Calculated properties

Compound, Symmetry, Case, Method, Remark, Result
4H-silicon carbide, -, "As–Be complex (AsSi–BeSi), 4H polytype, charge 0, spin 1/2, on the hexagonal site of Si and the quasi-cubic site of Si, about C1 symmetry, nucleus: As with 4 C at 1.89 to 1.94 Å, part of the defect, 4.51 Å from the atom with the most spin", r2SCAN on HSE06 geometries, -, arsenic-75 quadrupolar coupling constant CQ -42.4 MHz; local spin population from Voronoi analysis 0.002 electrons
aluminum nitride, -, "Hf–Y complex (HfAl–YAl), charge +1, atom: Y with 5 N at 2.15 to 3.03 Å, part of the defect", r²SCAN, -, ground-state Bader charge of Y 1.95 e
"SiHCl3* → SiCl3* + H* on Ta-precovered, Si-terminated TaSi2(10-12) (17.7 Ta/nm²)", -, A = 1.53 nm², harmonic transition-state theory on rev-vdW-DF2, "this method missed its lab check on clean surfaces' barriers; an adsorbed state may be short-lived; it may split as it lands; the layer has a lower arrangement that the search missed; the surface itself rearranges; the path may rise further; only an estimate, as no saddle converged; may be too fast, as any rise to the separated fragments isn't counted", log10 kf(200 °C) in s⁻¹ 9.2; log10 kf(300 °C) in s⁻¹ 9.7; log10 kf(400 °C) in s⁻¹ 10.1
a-HfO2 with F coverage of 6.7 nm⁻², -, "C atom (bonded to H, 2 C and Ru; one of 10 alike) of intact adsorbed RuCp2, coverage = 0.84/nm2", r2SCAN on r2SCAN+rVV10 geometries, "one small patch, and a learned potential made the glass; the surface is metastable, as it has a lower form", Bader charge on C in the ground state -0.15 e; q_Bader(C) with the core hole (hole charge included) -1.20 e; Bader electrons gained by the adsorbate upon core-hole creation (overestimates the charge transfer) 0.09; max–min spread in initial-state C 1s chemical shifts among like atoms 0.19 eV
monoclinic ZrO2, P21/c, "Al on Zr's site next to interstitial H, charge -1, spin 1/2, about C1 symmetry, nucleus: Zr with 7 O at 2.08 to 2.41 Å, with the most spin", DD-PBE0 on HSE06 geometries, not checked against measurements; this charge is never the stable one, e²qQ/h (⁹¹Zr) -32.7 MHz
α-aluminum oxide, -, "Ga–Si complex (GaAl–SiAl), charge 0, spin 1/2, about C3 symmetry, nucleus: Al with 6 O at 1.83 to 2.00 Å, 3.77 Å from the atom with the most spin, mean of 3 alike", PBEsol on HSE06 geometries, this charge is never the stable one; the isotropic part lacks core polarization, ²⁷Al Fermi contact coupling A_iso 10.8 MHz; axial part b of the aluminum-27 hyperfine interaction (A∥ = A_iso + 2b) 0.32 MHz
amorphous InGaZnO4, -, "In atom (bonded to 5 O; 3.54 Å from the defect) at an O vacancy (charge +2; the missing O was bonded to 1 In, 1 Ga and 2 Zn; nearest metals Zn at 1.9 Å, Ga at 2.0 Å, Zn at 2.4 Å, In at 2.5 Å and Ga at 3.2 Å)", r²SCAN, "such values missed their lab check, which had only other elements; a learned potential made the glass", ¹¹⁵In C_Q -181 MHz; EFG asymmetry parameter η 0.52
α-cristobalite SiO2(101) with a single-silanol density of 4.9 nm⁻², -, "reaction O-Y(C5H5)2* + H2O → O-Y(C5H5)(OH)* + CpH (co-reactant's ligand exchange; following O-H* + YCp3 → O-Y(C5H5)2* + CpH; the grafted Y is bonded to one O and one OH of the surface), simulation cell of area 1.63 nm²", r2SCAN+rVV10, -, calculated thin-slab band gap including surface states after the reaction and removal of any gaseous product 4.25 eV